DFT-HSE06 gives NbMnPd6 in P4/mmm a net magnetic moment of 0.61 μB/atom.
PET-MAD-S 1.6 (machine-learned potential) gives Cu2Au3Ge in Cmmm (remark: doubtful: it relaxed to a cell whose proportions differ from the given one's by over 8%; without LO-TO splitting) a highest zone-center phonon frequency of 161 cm-1.
DFT-HSE06 gives LaTlSeTe in P-6m2 (-1.6% biaxial strain in the (0001) plane) a volume of 34.5 Å³/atom.
GFN1-xTB (tight binding) gives 1T-NbS₂ (+2.4% uniaxial deformation along [11̄00]) a theoretical band gap of 0.00 eV. Experiment gives unstrained NbS2 (2H, P63/mmc) a band gap of 0 eV (a metal, no gap).
MGGAC predicts that SAsF₃ in Pnma, no. 62 has a theoretical band gap of 3.33 eV.
DFT-HSE06 predicts that intermetallic RhCoPtAl in Pmmm, no. 47 (FM configuration) (remark: doubtful) has a net magnetic moment of 0.65 μB/atom.
DFT-PBEsol predicts that chromium cobalt antimonide (CrCo₃Sb₄) in P3̄m1, no. 164 (120° spin spiral) has a net magnetic moment of 0.00 μB/atom.
DFT-PBEsol gives intermetallic LuFeZn₄ in F4̄3m, no. 216 a density of states within about 0.2 eV of the Fermi level of 0.582 states/eV per atom, a spin polarisation near the Fermi level of -93.31 %, a shear modulus (Hill average) of 64.18 GPa, a Young's modulus (Hill average) of 161.8 GPa, an elastic constant C11 of 191.2 GPa and an elastic constant C12 of 73.33 GPa.
TPSS predicts that tetragonal perovskite NbKO₃ (remark: doubtful) has a hole mass (harmonic mean over directions) of 1.495 m_e.
r²SCAN+D3(BJ) predicts that Sn₃TeSe₅ in R3, no. 146 has a volume of 27.4 Å³/atom.
DFT-HSE06 predicts that cadmium zinc sulfide (Cd₄ZnS₅) in I4̄m2, no. 119 (-1.6% (001) biaxial strain) has a theoretical smallest direct gap of 2.240 eV and a median energy of the optical transitions of 7.029 eV.
rMS-RPBEl gives cadmium aluminum carbide (CdAl₂C) in P6₃/mmc, no. 194 a density of states within about 0.2 eV of the Fermi level of 0.303 states/eV per atom.
DFT-PBEsol predicts that Fe2Ni in P-3m1 (-2% biaxial strain in the (11-20) plane) has a theoretical band gap of 0.00 eV.
PET-OMat-S (machine-learned potential) gives intermetallic Sc₅FeAg₄ in P4/mmm, no. 123 an elastic constant C44 of 42.99 GPa, a Poisson's ratio (Hill average) of 0.327, a longitudinal speed of sound in a polycrystal of 4.556 km/s, a transverse speed of sound in a polycrystal of 2.309 km/s and an elastic Debye temperature of 287.7 K.
HISS gives GaAlP₂Te₄Se₄ in P1, no. 1 (+1% uniaxial deformation along [100]) a mean electron effective mass of 0.58 m_e.
MACE-MPA-0 (machine-learned potential) gives L12 AuNi₃ a longitudinal speed of sound in a polycrystal of 4.738 km/s, a transverse speed of sound in a polycrystal of 2.490 km/s and an elastic Debye temperature of 355.6 K.
GW (G0W0@PBEsol) gives indium fluoride (InF₃) in R3̄c, no. 167 a theoretical smallest direct gap of 7.583 eV. Measurements on it find a band gap of 8.2 eV.
PET-OMAD-S (machine-learned potential) predicts that Nb₃CAs in Cmcm, no. 63 (constrained to the V₃CAs lattice) has a shear modulus (Hill average) of 190.2 GPa, a Young's modulus (Hill average) of 508.7 GPa, a Poisson's ratio (Hill average) of 0.337, a longitudinal speed of sound in a polycrystal of 8.645 km/s, a transverse speed of sound in a polycrystal of 4.287 km/s and an elastic Debye temperature of 630.5 K.
DFT-r2SCAN predicts that Cr2C in I4/mcm has a volume of 8.9 Å³/atom.
PBE+U gives rubidium nickel cobalt oxide (Rb₄NiCo₂O₆) in P1̄, no. 2 a lattice constant a of 5.777 Å, a lattice constant b of 5.787 Å and a lattice constant c of 8.077 Å.
rVV10 predicts that Rh5Co in P-3m1 (+0.5% biaxial strain in the (0001) plane) has a net magnetic moment of 0.34 μB/atom.
PET-MAD-S 1.6+D3(BJ) (machine-learned potential) predicts that stannite CdCu₂GeSe₄ in I4̄2m, no. 121 has a volume of 22.7 Å³/atom.
PET-OMat-S (machine-learned potential) gives AlZnAsSe in R3m, no. 160 a formation energy of -0.60 eV/atom.
DFT-HSE06 gives Ti2Cr2CN3 in Cmm2 (+0.5% uniaxial strain along [001]) a largest spin moment on one atom of 2.690 μB.